Computed values

Within r²SCAN, Pt7Cu on 6H-SiC(0001) is found to have an interface energy of -0.75 J/m².

Within r²SCAN, NbRh/H-terminated diamond (111) is found to have an interface energy of 1.13 J/m².

Within HSE06 with spin–orbit coupling, the Zn0.1875Mg0.8125S/MgS heterojunction (substrate: ZnSe(001)) is found to have an electron barrier from the first layer into the second of 0.139 eV, a hole barrier from the first layer into the second of 0.236 eV, a calculated first layer's gap of 4.164 eV and a calculated second layer's gap of 4.539 eV.

Within r2SCAN+rVV10, P-6m2 WC(10-11) on Pnma GeS(100) is found to have a shortest distance across of 2.43 Å and an interface dipole of 0.17 eV.